Crystal & Case & Method & Remark & Result \\
\hline
reconstructed clean β-Si$_3$N$_4$(0001) & one impact of a neutral 5 eV O atom, incident along the normal, aimed at a point 0.1 Å from the highest Si atom, on a line that passes 0.10 Å from Si 0.6 Å below the top and 1.66 Å from N at the top, slab at 0 K, depths below the host's highest atom, negative above it & r²SCAN molecular dynamics & the total energy wasn't well conserved; one trajectory, not a mean & kinetic energy of the impinging particle at a simulation time of 1.1 fs 5.11 eV; kinetic energy of the impinging particle at a simulation time of 9.1 fs 5.27 eV; kinetic energy of the impinging particle at a simulation time of 16.9 fs 5.72 eV; kinetic energy of the impinging particle at a simulation time of 24.5 fs 4.68 eV; kinetic energy of the impinging particle at a simulation time of 28.3 fs 0.48 eV; kinetic energy of the impinging particle at a simulation time of 40.3 fs 1.62 eV \\
α-cristobalite SiO2(101) with 4.9 F per nm² & one impact of a neutral 50 eV Ar atom, incident along the normal, aimed at a point 0.1 Å from the highest Si atom, on a line that passes 0.72 Å from F 1.3 Å above the top and 0.10 Å from Si 0.1 Å below the top, slab at 0 K, depths below the host's highest atom, negative above it & r²SCAN molecular dynamics & one trajectory, not a mean & kinetic energy of the impinging particle at a simulation time of 0.8 fs 50.01 eV; kinetic energy of the impinging particle at a simulation time of 5 fs 49.84 eV; kinetic energy of the impinging particle at a simulation time of 9.2 fs 48.11 eV; kinetic energy of the impinging particle at a simulation time of 13.5 fs 38.09 eV; kinetic energy of the impinging particle at a simulation time of 16.1 fs 28.02 eV; kinetic energy of the impinging particle at a simulation time of 19.2 fs 21.53 eV \\